DFT results

## trigonal SnC [P3m1, no. 156]
DFT-PBEsol results
ΔHf: 0.75 eV atom⁻¹

## orthorhombic Pb2CSn [Ama2, no. 40]
DFT-HSE06 results
remark: doubtful: it includes the strain energy of another functional's geometry
ΔHf: 0.81 eV atom⁻¹

## rhombohedral MgCd4S3Se2 [R3m, no. 160]
PET-OMAD-S (machine-learned potential) results
ΔHf: -0.73 eV atom⁻¹

## tetragonal Y5AgIn4 [P4/mmm, no. 123]
BLYP results
remark: doubtful: it includes the strain energy of another functional's geometry
ΔHf: -0.42 eV atom⁻¹